According to r2SCAN, Ga2In2Ag7 (C2/m, no. 12) has an imaginary part of the interband dielectric function at 3 eV of 7.3 and an imaginary part of the interband dielectric function at 5 eV of 3.3.
According to r2SCAN, IrRu5V2 (Cm, no. 8) has an imaginary part of the interband dielectric function at 3 eV of 34 and an imaginary part of the interband dielectric function at 5 eV of 9.9.
At the r2SCAN level, CaCO3 (calcium carbonate) (Pnma, no. 62) shows a C 2p orbital occupancy per atom of 1.4, an occupied C 2p band centre relative to the VBM of -5.94 eV, an O 2p orbital occupancy per atom of 4.9 and an occupied O 2p band centre relative to the VBM of -3.08 eV.
According to r2SCAN, CuNi3Sr2Ge4 (P-4m2, no. 115) has a first-neighbor distance r(Ni–Ge) of 2.42 Å, a first-neighbor distance r(Cu–Ge) of 2.44 Å and a first-neighbor distance r(Sr–Ge) of 3.22 Å.
At the r²SCAN+rVV10 level, InSI (P21/c) shows a CBM effective mass of 0.31 m₀.
According to r²SCAN shifted to the HSE06 gap, Bi2Ni4Hf3Sb2 (I-42m, no. 121) has a computed absorption onset energy minus bandgap of 0.81 eV, a direct absorption onset at α = 10 μm⁻¹ of 1.59 eV, an absorption coefficient at 589 nm from direct transitions of 49 per μm and an ideal PCE at 0.5 μm absorber thickness (direct transitions only) of 8.0 %.
At the r²SCAN shifted to the HSE06 gap with spin–orbit coupling level, HgCaNa2Sb2 (Pmc21, no. 26) shows a computed absorption onset energy minus bandgap of 0.04 eV, a direct absorption onset at α = 10 μm⁻¹ of 1.65 eV, an absorption coefficient at 589 nm from direct transitions of 33 per μm and an ideal PCE at 0.5 μm absorber thickness (direct transitions only) of 5.4 %.
According to r2SCAN, K3TeF7 (Cm, no. 8) has a K 3p orbital occupancy per atom of 6.0, an occupied K 3p band centre relative to the VBM of -11.24 eV, a Te 5s orbital occupancy per atom of 1.7, an occupied Te 5s band centre relative to the VBM of -7.96 eV, a Te 5p orbital occupancy per atom of 1.4 and an occupied Te 5p band centre relative to the VBM of -5.61 eV.
At the r2SCAN level, TiZr3 (Pmmn, no. 59) shows a Zr 4d orbital occupancy per atom of 3.2, an occupied Zr 4d band center relative to the Fermi level of -1.59 eV, a Ti 3d orbital occupancy per atom of 2.8 and an occupied Ti 3d band center relative to the Fermi level of -1.27 eV.
According to r²SCAN+rVV10, HfPu3K4Te8 (R-3m, no. 166) has a Pu 6d PDOS at EF (states/eV/Pu atom) of 0.21, a Pu 5f PDOS at EF (states/eV/Pu atom) of 2.33, a Hf 5d PDOS at EF (states/eV/Hf atom) of 0.45, a Te 5s PDOS at EF (states/eV/Te atom) of 0.004 and a Te 5p PDOS at EF (states/eV/Te atom) of 0.031.
According to r²SCAN+rVV10, PtRb4P2 (R-3m, no. 166) has a mean atoms-in-molecules (AIM) basin volume for Rb of 31.8 Å3, a mean atoms-in-molecules (AIM) basin volume for Pt of 35.3 Å3 and a mean atoms-in-molecules (AIM) basin volume for P of 44.0 Å3.
According to r²SCAN+rVV10 shifted to the HSE06 gap, C10H8N2O4 (P21, no. 4) has a direct absorption onset at α = 1 μm⁻¹ of 3.69 eV, a computed absorption onset energy minus bandgap of 0.03 eV, a direct absorption onset at α = 10 μm⁻¹ of 3.82 eV, an absorption coefficient at 589 nm from direct transitions of 0.00 per μm and an ideal PCE at 0.5 μm absorber thickness (direct transitions only) of 0.6 %.
At the r2SCAN level, Zr5Sn3Ge (P63/mcm) shows a volume-normalised absorption cross-section of a small spherical particle in water over 400–700 nm of 13 μm²/μm³ and a volume-normalised absorption cross-section of a small spherical particle in water over 700–1350 nm of 5.1 μm²/μm³.
According to r²SCAN with spin–orbit coupling, C6H12FeN8O8 (P-1, no. 2) has a band gap Eg including spin-orbit coupling (r2SCAN) of 1.51 eV.
At the r²SCAN+rVV10 shifted to the HSE06 gap level, C17H12ClN3O5 (P-1) shows an index of refraction at 589 nm along a principal axis tilted 16° from b of 1.57, a refractive index (589 nm, 29° from c) of 2.00 and a real part of the refractive index at 589 nm with the electric field 56° off the a axis of 2.35.
At the r²SCAN+rVV10 level, Lu2PbSe4 (Pnma, no. 62) shows an electron effective mass along the a axis of 0.70 m₀, an electron effective mass along [010] of 0.71 m₀ and an electron effective mass along c of 1.1 m₀.
According to r2SCAN, cubic strontium titanium oxide (Pm-3m, no. 221) has a Ti 3d orbital occupancy per atom of 2.0, an occupied Ti 3d band centre relative to the VBM of -3.40 eV, an O 2p orbital occupancy per atom of 5.1 and an occupied O 2p band centre relative to the VBM of -2.30 eV.
At the HSE06 level, TiHgK2O4 (C2, no. 5) shows a computed bandgap of 3.84 eV.
According to r²SCAN+rVV10, Ta4SiTe4 (Pbam, no. 55) has a plasma frequency ωp of 0.73 eV, a root mean square (RMS) electron velocity on the Fermi surface of 2.76 ×10⁵ m/s, an electrical resistivity times electron MFP of 287 ×10⁻¹⁶ Ω m², a smallest intraband plasma frequency of 0.27 eV, a maximum plasma frequency of 1.18 eV and a ρλ product along the best axis of 118 ×10⁻¹⁶ Ω m².
According to r²SCAN+U shifted to the HSE06 gap, NiCoV4O12 (P1) has a real part of the refractive index for E ∥ a at 589 nm of 2.16, an index of refraction at 589 nm along a principal axis tilted 43° from b of 2.30 and a refractive index (589 nm, 45° from c) of 2.33.
At the r2SCAN level, Zn4P6N12S (I-43m) shows a mean atoms-in-molecules (AIM) basin volume for Zn of 11.4 Å3, a mean atoms-in-molecules (AIM) basin volume for P of 3.4 Å3, a mean atoms-in-molecules (AIM) basin volume for N of 14.9 Å3 and a mean atoms-in-molecules (AIM) basin volume for S of 29.1 Å3.
According to r2SCAN, Rh6CrW (P4/mmm, no. 123) has a density of electronic states at εF of 0.80 per eV per atom.
At the r2SCAN level, Heusler MnNi2Sb (Fm-3m, no. 225) (remark: metallic, and in good metals electrons carry most of the heat) shows a B/G ratio of 5.19, a P-wave velocity VP of 4.59 km/s, a sound velocity vT (shear mode) of 1.80 km/s, an average elastic wave velocity vm of 2.04 km/s, a Debye temperature (ΘD) of 253 K and a minimum lattice contribution to the thermal conductivity of 0.79 W/m-K.
At the r²SCAN+rVV10 shifted to the HSE06 gap level, SnBa2S5 (P21/c, no. 14) shows a refractive index at 589 nm for light polarized along c of 2.38, a refractive index at 589 nm for light polarized along b of 2.41 and a refractive index along a* (λ = 589 nm) of 2.51.